First-principles data

| formula | case | method | remark | result |
|---|---|---|---|---|
| gaseous Nb(O)H2 | name: dihydridooxoniobium | CCSD(T)//ωB97X-D3(BJ) | not checked against measurements | vertical IP 8.28 eV; electron affinity (vertical) 0.91 eV; adiabatic electron affinity 1.49 eV; first VDE of the corresponding monoanion 1.91 eV |
| gaseous P(NMe2)3 | name: tris(dimethylamino)phosphine | B2GP-PLYP-D3(BJ)//ωB97X-D3(BJ) | not checked against measurements | vertical IP 7.50 eV; first adiabatic ionization energy 6.62 eV |
| gaseous TiOI2 | name: diiodooxotitanium | ωB97M-V//ωB97X-D3(BJ) | not checked against measurements | vertical IP 9.91 eV; adiabatic ionisation energy to the rearranged cation 9.36 eV; adiabatic electron affinity 3.03 eV |
| gaseous PGMEA | name: 1-methoxy-2-propyl acetate | B2GP-PLYP-D3(BJ)//ωB97X-D3(BJ) | - | vertical IP 10.03 eV |
| gaseous SiMeBr3 | name: tribromo(methyl)silane | ωB97M-V//ωB97X-D3(BJ) | not checked against measurements | vertical IP 10.55 eV; first adiabatic ionization energy 10.03 eV; adiabatic electron affinity 0.73 eV; first VDE of the corresponding monoanion 2.55 eV |
| gaseous SnCl3(OSiMe3) | name: trichloro(trimethylsiloxo)tin | ωB97M-V//ωB97X-D3(BJ) | not checked against measurements | vertical IP 10.39 eV; first adiabatic ionization energy 9.32 eV; electron affinity (vertical) 0.86 eV; adiabatic electron affinity 2.29 eV; first VDE of the corresponding monoanion 3.67 eV |
| gaseous ZrCl3(OMe) | name: trichloro(methoxo)zirconium | B2GP-PLYP-D3(BJ)//ωB97X-D3(BJ) | not checked against measurements | vertical IP 11.47 eV; first adiabatic ionization energy 10.66 eV; electron affinity (vertical) 0.09 eV; adiabatic electron affinity 0.89 eV; first VDE of the corresponding monoanion 1.77 eV |
| gaseous PtF4 | name: platinum tetrafluoride | CCSD(T)//ωB97X-D3(BJ) | not checked against measurements; a large triples correction | vertical IP 12.81 eV |
| gaseous La(OH) | name: hydroxolanthanum | PBE0-D3(BJ)//ωB97X-D3(BJ) | not checked against measurements; not a one-electron transition, so may not be a spectrum's first strong band | vertical IP 5.33 eV |
| gaseous AlFI | name: fluoroiodoaluminium | PBE0-D3(BJ)//ωB97X-D3(BJ) | not checked against measurements | vertical IP 8.66 eV; electron affinity (vertical) 1.78 eV; adiabatic electron affinity 2.31 eV; first VDE of the corresponding monoanion 2.72 eV |
| gaseous GaMeF | name: fluoro(methyl)gallium | CCSD(T)//ωB97X-D3(BJ) | not checked against measurements | vertical IP 8.35 eV; first adiabatic ionization energy 7.30 eV; electron affinity (vertical) 1.35 eV; adiabatic electron affinity 1.68 eV; first VDE of the corresponding monoanion 1.93 eV |
| gaseous FeOCl2 | name: dichlorooxoiron | ωB97M-V//ωB97X-D3(BJ) | not checked against measurements; spin-contaminated | vertical IP 11.00 eV; first VDE of the corresponding monoanion 4.55 eV |
| gaseous SnO(OH) | name: hydroxooxotin | CCSD(T)//ωB97X-D3(BJ) | not checked against measurements | vertical IP 10.28 eV; adiabatic ionisation energy to the rearranged cation 8.78 eV; electron affinity (vertical) 2.69 eV; adiabatic electron affinity 2.96 eV; first VDE of the corresponding monoanion 3.17 eV |
| gaseous MoO(Me-amd)2 | name: bis(N,N'-dimethylacetamidinato)oxomolybdenum | ωB97M-V//ωB97X-D3(BJ) | not checked against measurements | vertical IP 5.94 eV; first adiabatic ionization energy 5.76 eV |
| gaseous NH | name: imidogen | ωB97M-V//ωB97X-D3(BJ) | not checked against measurements | vertical IP 13.48 eV; electron affinity (vertical) 0.30 eV; adiabatic electron affinity 0.31 eV; first VDE of the corresponding monoanion 0.30 eV |
| gaseous Ti(SiH3)(OMe)3 | name: trimethoxo(silyl)titanium | B2GP-PLYP-D3(BJ)//ωB97X-D3(BJ) | not checked against measurements | vertical IP 8.31 eV; adiabatic ionisation energy to the rearranged cation 6.30 eV; adiabatic electron affinity 0.61 eV; first VDE of the corresponding monoanion 1.44 eV |
| gaseous As(vinyl)3 | name: trivinylarsine | CCSD(T)//ωB97X-D3(BJ) | not checked against measurements | vertical IP 8.71 eV; first adiabatic ionization energy 7.93 eV |
| gaseous Cu(C2H4) | name: (ethylene)copper | CCSD(T)//ωB97X-D3(BJ) | not checked against measurements | vertical IP 6.29 eV; first adiabatic ionization energy 5.85 eV; electron affinity (vertical) 0.55 eV; adiabatic EA (anion relaxes to weakly associated fragments) 1.09 eV; vertical photodetachment energy of the anion (loosely associated fragments) 1.33 eV |
| gaseous Te2 | name: ditellurium | B2GP-PLYP-D3(BJ)//ωB97X-D3(BJ) | not checked against measurements | vertical IP 8.22 eV; electron affinity (vertical) 1.88 eV; first VDE of the corresponding monoanion 2.03 eV |
| gaseous ZrOCl2 | name: dichlorooxozirconium | B2GP-PLYP-D3(BJ)//ωB97X-D3(BJ) | not checked against measurements | vertical IP 11.69 eV; first adiabatic ionization energy 10.80 eV; electron affinity (vertical) 1.84 eV; adiabatic electron affinity 2.03 eV; first VDE of the corresponding monoanion 2.10 eV |
| gaseous AuBr2 | name: gold dibromide | ωB97M-V//ωB97X-D3(BJ) | not checked against measurements | vertical IP 9.85 eV; electron affinity (vertical) 4.32 eV; adiabatic electron affinity 4.43 eV; first VDE of the corresponding monoanion 4.56 eV |
| gaseous POCl2 | name: dichlorooxophosphorus | PBE0-D3(BJ)//ωB97X-D3(BJ) | not checked against measurements | vertical IP 10.17 eV; first adiabatic ionization energy 8.98 eV; electron affinity (vertical) 2.52 eV; adiabatic electron affinity 3.50 eV; first VDE of the corresponding monoanion 4.22 eV |
| gaseous BO | name: boron monoxide | B2GP-PLYP-D3(BJ)//ωB97X-D3(BJ) | not checked against measurements | vertical IP 13.03 eV; first adiabatic ionization energy 13.05 eV; electron affinity (vertical) 2.39 eV; first VDE of the corresponding monoanion 2.47 eV |
| gaseous Ru(EtCp)Me(CO)2 | name: dicarbonyl(ethylcyclopentadienyl)(methyl)ruthenium | ωB97M-V//ωB97X-D3(BJ) | not checked against measurements | vertical IP 8.09 eV; first adiabatic ionization energy 7.56 eV; adiabatic electron affinity 0.05 eV; first VDE of the corresponding monoanion 0.91 eV |